Computed values

Compound; Symmetry; System; Functional; Remark; Result
spinel Sc₂ZnO₄; -; point defect Cl_O, under the most favorable growth conditions for the defect; r²SCAN with HSE06 band edges; -; "formation energy E_f of the defect with charge +1 for a Fermi level at the top of the valence band -1.77 eV; formation energy E_f of the defect with charge 0 for a Fermi level at the top of the valence band 3.08 eV"
ScAl3C3; P63/mmc; Mg on Sc's site; hybrid DFT (HSE06); -; "(-/0) acceptor level above the valence band 0.00 eV; (-/0) acceptor level below the conduction band 0.74 eV"
AlInCu₂Te₄; I4̄2m; point defect Mg_In, under the most favorable growth conditions for the defect; r²SCAN+rVV10 with HSE06 band edges; -; formation energy (E_F = E_g/2) 0.02 eV
Ni₂SrP₄; Fddd; (001)-oriented surface, top layer Sr, then 2 P and, on the other side, top layer 2 P, then Ni; DFT (r2SCAN); -; "mean surface excess energy per unit area 0.92 J m⁻²; isotropic part of the mean tensile surface stress -1.1 N/m"
L12 Al₃Sc; -; isolated Ga solute atom; DFT (r2SCAN); "it replaces Al; with a chemical potential of -0.33 eV for the replaced atom"; enthalpy of solution from the pure element -0.40 eV
Ir₄Sc₅Si₁₀; P4/mbm; (100)-oriented surface, top layer half a plane of ScSi₂, then Ir; DFT (r2SCAN); -; surface energy per unit area 1.78 J m⁻²
MoZrP; P6̄2m; (112̄0)-oriented surface, top layer half a plane of Mo, then Mo; DFT (r2SCAN); -; vacuum work function 4.06 eV
K2Na(NH2)3; P42/m; (100) surface, ending in half a plane of K over Na; DFT (r2SCAN); -; surface energy per unit area 0.30 J m⁻²
V₁₃SrO₁₈; P1; -; r²SCAN+U; -; cell volume per atom 10.6 Å^3/atom
Zr₂BaF₁₀; C2/c; (010)-oriented surface, top layer 2 F, then BaF₂, from the bulk band edges; DFT (r2SCAN); -; IP 9.19 eV
C14 MoBe2; P63/mmc; (10-10) surface, ending in half a plane of Be over 2 Be and Mo2Be; DFT (r2SCAN); -; vacuum work function 4.71 eV
polar orthorhombic ZrO₂; -; point defect Ta_Zr; r²SCAN with HSE06 band edges; -; "E_ZPL (hole capture, initial charge 0) 4.64 eV; relaxation energy for hole capture in charge state 0 0.75 eV; mean phonon energy E_ph for capture of a hole by the 0 charge state 77 meV; S (Huang–Rhys, lower bound) for h⁺ capture at q = 0 9.8; classical barrier ΔE_b for non-radiative hole capture in the 0 charge state 5.03 eV; emission peak energy for radiative hole capture in charge state 0 3.89 eV"